Simulation summary

We ran hybrid DFT (HSE06) on Hf₂Pb (I4/mmm) and found that its calculated band gap E_g is 0.00 eV. We ran DFT-PBEsol on Ac₄N₂O₃ (C2/m) and found that its Hill shear modulus is 30.43 GPa, its Hill-averaged Young's modulus is 80.96 GPa, its isotropic Poisson ratio (VRH) is 0.330, its polycrystalline longitudinal elastic wave velocity v_l is 3.737 km s⁻¹ and its polycrystalline shear wave velocity is 1.881 km s⁻¹. When gamma′-NbCo₃ is calculated with DFT (r2SCAN), the electronic DOS in a window of about ±0.2 eV centered on the Fermi energy is 0.747 states/eV per atom, the average band velocity magnitude at E_F is 2.993 10⁵ m/s, the direction-averaged Drude plasma frequency is 4.673 eV and the direction-averaged ρλ is 9.925 10⁻¹⁶ Ω m². We ran PET-OMAD-S (machine-learned potential) on K₂NbSbO₆ (Fm3̄m) and found that its lowest zone-centre optic mode frequency (negative when imaginary) is 137.4 1/cm, its orientation-averaged phonon thermal conductivity at 300 K is 17.06 W/mK and its lattice thermal conductivity (κ_xx + κ_yy + κ_zz)/3 at 300 K with one isotope per element is 17.21 W/mK.